Calculated properties

YNbO4 (space group P21), neutral Nb-on-Y antisite, 24-atom cell, from the pure elements
functional: PBE
energy of formation: 3.97 eV

AlGaP2 (space group P-4m2), neutral H interstitial defect, 32-atom supercell, elemental reference states
functional: PBEsol
energy of formation: 1.76 eV

Cd3MgO6Zn2 (space group P3m1), neutral antisite Zn on the Cd sublattice (site 3 of 3), 48-atom supercell, elemental reference states
functional: rVV10
remark: doubtful: it includes the strain energy of another functional's geometry
energy of formation: -1.33 eV

SnSi7 (space group P-43m), neutral Sn vacancy, 32-atom cell, Si-rich
functional: PBE
energy of formation: 3.84 eV

CaCdSn (space group P31m), neutral Sn vacancy defect (next to 6 Ca and 3 Cd), 27-atom supercell, elemental reference states
functional: PBE
remark: doubtful: it includes the strain energy of another functional's geometry
energy of formation: 1.14 eV

Al3As2P (space group Cc), neutral As vacancy defect (site 1 of 2), 36-atom supercell, elemental reference states
functional: PBEsol
energy of formation: 3.89 eV

hafnium titanate (HfTiO4) (space group P21), neutral antisite Hf on the Ti sublattice, 24-atom supercell, elemental reference states
functional: MACE-MPA-0+D3(BJ) (machine-learned potential)
energy of formation: -1.82 eV

α-cristobalite silicon(IV) oxide (space group P41212), neutral H interstitial defect, 24-atom supercell, Si-rich conditions
functional: AM05
remark: doubtful: it includes the strain energy of another functional's geometry
energy of formation: 2.30 eV

TiTaAl6 (space group Cmmm), neutral Ti-on-Al antisite (site 3 of 3), under +1.5% of biaxial strain in the (001) plane ({110} on the underlying tetragonal axes), 32-atom cell, from the pure elements
functional: PET-OMAD-S (machine-learned potential)
energy of formation: 0.41 eV

silver iron oxide (AgFeO2) (space group R-3m), neutral Fe vacancy defect, 28-atom supercell, elemental reference states
functional: PBEsol
energy of formation: 1.82 eV

AlGa3Mg2O8 (space group Imm2), neutral Ga vacancy defect (6-fold site), 28-atom supercell, elemental reference states
functional: r²SCAN
remark: doubtful: it includes the strain energy of another functional's geometry
energy of formation: 9.90 eV

MoTaTe4 (space group P-6m2), neutral Te vacancy defect (next to 3 Mo), 24-atom supercell, elemental reference states
functional: PBEsol
remark: doubtful: it includes the strain energy of another functional's geometry
energy of formation: 3.15 eV

Al2Cd3O8Sn (space group Cm), neutral Cd vacancy defect (site 2 of 3), 28-atom supercell, elemental reference states
functional: PBEsol
energy of formation: 5.23 eV

Hf2Ti4C3N3 (space group P1), neutral H interstitial, 24-atom cell, from the pure elements
functional: r²SCAN
energy of formation: 1.47 eV

AsGa4PSb2 (space group Pm), neutral antisite P on the Ga sublattice (site 1 of 4), 32-atom supercell, elemental reference states
functional: PET-OMat-S+D3(BJ) (machine-learned potential)
energy of formation: 1.87 eV

vacancy-ordered double perovskite Rb2TeCl6 (space group Fm-3m), neutral Cl vacancy, 36-atom cell, from the pure elements
functional: TPSS
remark: doubtful: it includes the strain energy of another functional's geometry
energy of formation: 1.70 eV

molybdenum mononitride (MoN) (space group P63/mmc), neutral Mo vacancy defect (site 2 of 2), 32-atom supercell, Mo-rich conditions
functional: PBE
energy of formation: -0.08 eV

MoS4W, neutral W vacancy defect in a sheet, 36-atom supercell, elemental reference states
functional: SevenNet-0 (machine-learned potential)
energy of formation: 4.52 eV

Al4RhRu3 (space group Im-3m), neutral Ru vacancy defect, 32-atom supercell, elemental reference states
functional: PBEsol
energy of formation: 1.66 eV

HfO6Sr2Ti (space group I4/m), neutral antisite Ti on the Sr sublattice, 30-atom supercell, elemental reference states
functional: MACE-MPA-0 (machine-learned potential)
energy of formation: 2.57 eV

AlAs3Ga2 (space group Imm2), neutral antisite Al on the Ga sublattice, 30-atom supercell, elemental reference states
functional: PET-OMat-S (machine-learned potential)
energy of formation: -0.30 eV

As2GaIn4P3 (space group Cm), neutral antisite P on the In sublattice (site 1 of 4), 30-atom supercell, elemental reference states
functional: MACE-MPA-0+D3(BJ) (machine-learned potential)
energy of formation: 1.59 eV

Mo4S2Se3Te3 (space group P3m1), neutral Te vacancy defect (site 1 of 3), 36-atom supercell, elemental reference states
functional: LDA
remark: doubtful: it includes the strain energy of another functional's geometry
energy of formation: 2.27 eV

SeTeW (space group P63mc), neutral antisite W on the Te sublattice, 24-atom supercell, elemental reference states
functional: r²SCAN
remark: doubtful: it includes the strain energy of another functional's geometry
energy of formation: 4.96 eV

WSSe (space group P-6m2), neutral Se vacancy, 24-atom cell, from the pure elements
functional: r²SCAN
remark: doubtful: it includes the strain energy of another functional's geometry
energy of formation: 2.66 eV

HfS3SeZr (space group P3m1), neutral O interstitial defect, 24-atom supercell, elemental reference states
functional: MACE-MPA-0+D3(BJ) (machine-learned potential)
energy of formation: -1.51 eV

Al3As2Sb (space group I-4m2), neutral Al vacancy defect (next to 4 As), 54-atom supercell, elemental reference states
functional: r²SCAN
remark: doubtful
energy of formation: 4.00 eV

GaIn2Sb3 (space group P3m1), neutral In vacancy defect (site 1 of 2), 24-atom supercell, elemental reference states
functional: RPBE
remark: doubtful: it includes the strain energy of another functional's geometry
energy of formation: 1.24 eV

Pb2SnS2Te (space group P3m1), neutral S-on-Sn antisite, 24-atom cell, from the pure elements
functional: PBE
energy of formation: 1.77 eV

Mo2S3Se3W (space group Cm), neutral Mo vacancy defect (next to 2 S and 4 Se), 27-atom supercell, elemental reference states
functional: SevenNet-0+D3(BJ) (machine-learned potential)
energy of formation: 3.87 eV

InN4Ti3 (space group Pm-3m), neutral N vacancy defect (next to 6 Ti), 32-atom supercell, elemental reference states
functional: PET-MAD-S 1.6 (machine-learned potential)
energy of formation: 3.59 eV

ZrWN2 (space group P3), neutral W vacancy (site 3 of 3), 36-atom cell, from the pure elements
functional: PBEsol
energy of formation: 3.59 eV